## Ag₃Te [Pm3̄m, No. 221], substitutional Au impurity at the Ag site, 1 out of 24
r2SCAN+SOC results
remark: doubtful: it includes the strain energy of another functional's geometry
substitution energy: 0.2 eV

## Bi₃SbSeTe₅ [R3m, No. 160], substitutional As impurity at the Se site, 1 out of 4
optB86b-vdW results
remark: doubtful: it includes the strain energy of another functional's geometry
substitution energy: 1.0 eV

## Hf₂TiGa₂ [P4/mbm, No. 127], substitutional Si impurity at the Ga site, 1 out of 12
SevenNet-l3i5 (machine-learned potential) results
substitution energy: -1.0 eV

## Fe₃Ge [Pm3̄m, No. 221], substitutional Ni impurity at the Ge site, 1 out of 8
SevenNet-0 (machine-learned potential) results
substitution energy: 0.9 eV

## Sr2NbN3 [C2/c], Ir substituting for Nb, 1 in 4
r2SCAN results
substitution energy: 5.7 eV

## Zr₂InAl [P4/mmm, No. 123], substitutional Zn impurity at the Al site, 1 out of 8
PET-MAD-S 1.6 (machine-learned potential) results
substitution energy: 0.4 eV

## In₃GaAl₂N₆ [C2, No. 5], substitutional Zn impurity at the Al site, 1 out of 8
r2SCAN+rVV10 results
substitution energy: 4.5 eV

## spinel Ni₂GeO₄, substitutional Li impurity at the Ni site, 1 out of 8
PBEsol results
substitution energy: -2.7 eV

## chalcopyrite ZnGeAs2 [I-42d], Bi substituting for As, 1 in 16
LDA results
remark: doubtful: it includes the strain energy of another functional's geometry
substitution energy: 1.0 eV

## BeP₂ [C2/c, No. 15], substitutional Au impurity at the P site (site 4 of 5), 1 out of 32
vdW-DF3-opt1 results
remark: doubtful: it includes the strain energy of another functional's geometry
substitution energy: 1.5 eV

## AlSb [F-43m], Bi substituting for Al, 1 in 27
LDA results
remark: doubtful
substitution energy: 1.6 eV

## Hg₃Zn₂Te₅ [Cm, No. 8], substitutional Cu impurity at the Zn site, 1 out of 6
PBEsol results
substitution energy: 0.9 eV

## orthorhombic Cu₂ZnGeS₄, substitutional Te impurity at the S site (site 2 of 3), 1 out of 16
HSE06 results
substitution energy: 1.1 eV

## Fe3Al [Fm-3m], Au substituting for Al, 1 in 8
LDA results
remark: doubtful: it includes the strain energy of another functional's geometry
substitution energy: 2.1 eV

## TaCr2 [Fd-3m], Au substituting for Ta, 1 in 8
PBEsol results
substitution energy: 1.1 eV

## ScInS₂ [R3̄m, No. 166], substitutional Cd impurity at the In site, 1 out of 7
LDA results
remark: doubtful: it includes the strain energy of another functional's geometry
substitution energy: 0.8 eV